{"formula": "amorphous Ga2O3", "case": "O atom (bonded to 3 Ga; 3.03 Å from the defect) at interstitial H (charge -1; as H on metal; nearest metals Ga at 1.6 Å, Ga at 1.8 Å, Ga at 3.3 Å, Ga at 3.3 Å and Ga at 3.4 Å)", "xc": "DFT-r2SCAN", "remark": "not checked against measurements; a learned potential made the glass; usually not the lowest form at this charge; without the cell's charged background, about 0.2 eV higher per unit of positive charge; with the core hole its sign may differ", "initial-state O 1s binding-energy shift (relative to its element's mean in the defect-free film) [eV]": -0.08, "initial-state O 1s binding-energy shift (relative to the same atom without the defect) [eV]": -0.05}
{"formula": "a-C:H (36 at.% H, C96H54)", "case": "reaction C=C + HCl → C(Cl)-CH of one molecule with one C=C bond, minimum over the sampled bonds of this type", "xc": "PBE0-D3(BJ) on r2SCAN+rVV10 geometries", "remark": "the same calculation in r2SCAN+rVV10 missed its lab check on reaction energies; the glass is a bond-switching model", "reaction energy (from the free gas and the empty glass, negative if favourable) [eV]": -1.70}
{"formula": "wurtzite ZnO", "sg": "P63mc", "case": "Br migration by the interstitial mechanism, path: the lowest for long-range travel, charge -1", "xc": "DFT-r2SCAN", "remark": "a rival form or path lies close; not checked against measurements", "migration volume (positive if pressure raises the barrier) [Å³]": -5.5, "slope of the migration barrier with tensile biaxial strain in the (001) plane [meV/%]": -30, "slope of the migration barrier with tensile strain under uniaxial stress along [100] (minimum over orientations) [meV/%]": -25, "slope of the migration barrier with tensile strain under uniaxial stress along [100] (maximum over orientations) [meV/%]": 25}
{"formula": "α-cristobalite SiO2(101) with 4.9 single silanols per nm²", "case": "gain peak (mostly the antisymmetric deformation of CH3 bonded to Hf) in the infrared difference spectrum (after less before, reacting groups only, field normal to the surface, 20 cm-1 line width) of the step O-H* + Hf(MeCp)2Me(OMe) → O-Hf(MeCp)Me(OMe)* + MeCpH, 1.6 nm² cell", "xc": "r2SCAN+rVV10", "remark": "such values missed their lab check in r2SCAN+rVV10; the product may have lower forms", "harmonic wavenumber [cm-1]": 1418}